Calculated properties

polar orthorhombic (Pca21) ZrO2 with Ce on 6.25% of the cation sites, (001) film at +3% biaxial strain, one quasi-random Zr30Ce2O64 cell by GGA-PBEsol (remark: not checked against measurements) -> calculated band gap (counting any defect levels) 1.98 eV
Hf0.5Zr0.5O2 with the monoclinic P21/c structure, La acceptors on 6.25% of the cation sublattice, O-site vacancies (1.56%) providing charge compensation, epitaxially strained to the (111) plane of the polar phase at 0% biaxial strain, in its own lowest-energy orientation, single Hf15Zr15La2O63 SQS by HSE06 on r2SCAN+rVV10 geometries (remark: not checked against measurements; the monoclinic phase is strongly distorted) -> calculated band gap (counting any defect levels) 4.96 eV
monoclinic HfO2 (P21/c), pinned to the (111) surface mesh of the polar phase at -1% biaxial strain, own lowest-energy film orientation by DFT-LDA (remark: not checked against measurements; the monoclinic phase is strongly distorted) -> calculated band gap 4.50 eV
polar orthorhombic (Pca21) HfO2 with Ce on 18.8% of the cation sites, cell and ions relaxed to zero stress, single Hf26Ce6O64 SQS cell by HSE06 on r2SCAN+rVV10 geometries (remark: not checked against measurements) -> calculated band gap (counting any defect levels) 3.80 eV
zinc-blende-type GaN alloyed with Ca and Ge at cation fractions of 16.7% and 16.7%, respectively, cell and ions relaxed to zero stress, single Ga32Ca8Ge8N48 SQS cell by HSE06 on r2SCAN+rVV10 geometries (remark: this method missed its lab check) -> calculated band gap (counting any defect levels) 2.25 eV
polar orthorhombic (Pca21) Hf0.5Zr0.5O2 with Er on 12.5% of the cation sites and compensating vacancies on 3.12% of the O sites, zero external stress, single Hf14Zr14Er4O62 SQS cell, concerted ferroelectric switching by O migration across the cation layers via Pbcm by HSE06 on r2SCAN+rVV10 geometries (remark: 4f levels left out) -> calculated band gap (at the transition state) 4.79 eV
wurtzite ZnO with Na on 16.7% of the cation sites and Ga on 16.7% of the cation sites, stress-free, one quasi-random Zn32Na8Ga8O48 cell by HSE06 hybrid DFT (remark: this method missed its lab check) -> calculated band gap (counting any defect levels) 1.86 eV
monoclinic (P21/c) HfO2 with Sc on 3.12% of the cation sites and Ta on 3.12% of the cation sites, stress-free, one quasi-random Hf30ScTaO64 cell by HSE06 hybrid DFT (remark: not checked against measurements) -> calculated band gap (counting any defect levels) 5.25 eV
GaN, layered hexagonal, buckling suppressed by constraint, Sc dopant on 16.7% of cation sites, in-plane lattice fixed to that of wurtzite (0001) at +2% biaxial strain, one Ga40Sc8N48 special quasirandom structure by HSE06 on r2SCAN+rVV10 geometries (remark: this method missed its lab check) -> calculated band gap (counting any defect levels) 2.96 eV
La,W-codoped polar orthorhombic HfO2 (Pca2₁) with 12.5% La and 6.25% W on the cation sites, zero external stress, single Hf26La4W2O64 SQS cell, concerted ferroelectric switching by O migration across the cation layers via Pbcm by HSE06 on r2SCAN+rVV10 geometries -> calculated band gap (at the transition state) 3.58 eV
monoclinic Hf0.5Zr0.5O2, space group P21/c, with Lu on 12.5% and Ta on 12.5% of cation sites, cell and ions relaxed to zero stress, single Hf12Zr12Lu4Ta4O64 SQS cell by HSE06 on r2SCAN+rVV10 geometries (remark: not checked against measurements) -> calculated band gap (counting any defect levels) 4.99 eV
ZrO2 with the monoclinic P21/c structure, Ga acceptors on 12.5% of the cation sublattice, O-site vacancies (3.12%) providing charge compensation, epitaxially strained to the (111) plane of the polar phase at +2% biaxial strain, in its own lowest-energy orientation, single Zr28Ga4O62 SQS by HSE06 on r2SCAN+rVV10 geometries (remark: not checked against measurements) -> calculated band gap (counting any defect levels) 5.29 eV
(21-30)-oriented 180° domain wall in MgSe with the wurtzite structure, IDB*-type boundary kinked every 2½ cells, advancing by displacement of its kinks by r2SCAN+rVV10 (remark: not checked against measurements; small changes of the gap are unreliable) -> calculated band gap (of a single domain, on the supercell's k-mesh) 3.33 eV, calculated band gap (with the walls, on the supercell's k-mesh) 3.28 eV, upward shift of the valence band top from its single-domain position 0.07 eV, change in conduction band minimum from the single-domain value 0.02 eV
perovskite SrHfO3 with 1 Al for Hf and 1 Ta for Hf in 8 formula units, lowest arrangement found, stress-free, space group P-1 by HSE06 on r2SCAN+rVV10 geometries (remark: not checked against measurements) -> calculated band gap 4.97 eV
polar orthorhombic (Pca21) Hf0.25Zr0.75O2 with Ce on 3.12% of the cation sites, cell and ions relaxed to zero stress, single Zr24Hf7CeO64 SQS cell by r2SCAN meta-GGA (remark: not checked against measurements) -> calculated band gap (counting any defect levels) 2.37 eV
wurtzite GaN co-doped with Mg (16.7% of cation sites) and Ti (16.7% of cation sites), cell and ions relaxed to zero stress, single Ga32Mg8Ti8N48 SQS cell by HSE06 on r2SCAN+rVV10 geometries (remark: this method missed its lab check) -> calculated band gap (counting any defect levels) 2.75 eV